Sn2AuSb [R3m] was studied in r2SCAN+rVV10, where its unscreened plasma energy of the conduction electrons equals 7.16 eV, its smallest principal Drude plasma energy ħω_p equals 6.09 eV, its lowest plasmon energy ħω_pl equals 12.80 eV, its localized surface plasmon resonance quality factor −ε_1/ε_2 at 633 nm equals 0.95, its solar absorptance α_s (opaque) equals 24 % and its T_vis of a 10 nm film equals 17 %.
Within r2SCAN, SnZnRuCo [F-43m] is found to have an unscreened plasma energy of the conduction electrons of 4.62 eV, a lowest plasmon energy ħω_pl of 18.87 eV, a localized surface plasmon resonance quality factor −ε_1/ε_2 at 633 nm of 0.28, a solar absorptance α_s (opaque) of 42 %, a T_vis of a 10 nm film of 31 % and a ⟨ε_2^inter⟩ (800–2500 nm) of 32.
Within r2SCAN, Y3Cu6Ga5 [Immm] is found to have an unscreened plasma energy of the conduction electrons of 4.17 eV, a smallest principal Drude plasma energy ħω_p of 3.67 eV, a lowest plasmon energy ħω_pl of 14.12 eV, a localized surface plasmon resonance quality factor −ε_1/ε_2 at 633 nm of 0.32, a solar absorptance α_s (opaque) of 39 % and a T_vis of a 10 nm film of 30 %.
Bi3Pd12La [P4/mmm] was studied in r2SCAN, where its unscreened plasma energy of the conduction electrons equals 2.90 eV, its smallest principal Drude plasma energy ħω_p equals 1.75 eV, its lowest plasmon energy ħω_pl equals 19.91 eV, its solar absorptance α_s (opaque) equals 41 %, its T_vis of a 10 nm film equals 17 % and its spectral width of the hyperbolic regime equals 0.00 eV.
Within r2SCAN, Cu3NiLa4 [Pm] is found to have an unscreened plasma energy of the conduction electrons of 3.01 eV, a smallest principal Drude plasma energy ħω_p of 2.85 eV, a lowest plasmon energy ħω_pl of 11.40 eV, a localized surface plasmon resonance quality factor −ε_1/ε_2 at 633 nm of 0.45, a solar absorptance α_s (opaque) of 38 % and a T_vis of a 10 nm film of 27 %.
Within r2SCAN, InZn5Pd6 [Cmmm] is found to have an unscreened plasma energy of the conduction electrons of 7.00 eV, a smallest principal Drude plasma energy ħω_p of 6.12 eV, a localized surface plasmon resonance quality factor −ε_1/ε_2 at 633 nm of 0.82, a solar absorptance α_s (opaque) of 32 %, a T_vis of a 10 nm film of 43 % and a spectral width of the hyperbolic regime of 0.00 eV.
GaMnCr [I4mm] was studied in r2SCAN, where its unscreened plasma energy of the conduction electrons equals 3.58 eV, its smallest principal Drude plasma energy ħω_p equals 2.34 eV, its lowest plasmon energy ħω_pl equals 15.41 eV, its solar absorptance α_s (opaque) equals 44 %, its T_vis of a 10 nm film equals 23 % and its spectral width of the hyperbolic regime equals 0.00 eV.
Zr3ZnC [Cmcm] was studied in r2SCAN, where its unscreened plasma energy of the conduction electrons equals 3.14 eV, its smallest principal Drude plasma energy ħω_p equals 2.28 eV, its lowest plasmon energy ħω_pl equals 17.06 eV, its localized surface plasmon resonance quality factor −ε_1/ε_2 at 633 nm equals 0.10, its solar absorptance α_s (opaque) equals 48 % and its T_vis of a 10 nm film equals 37 %.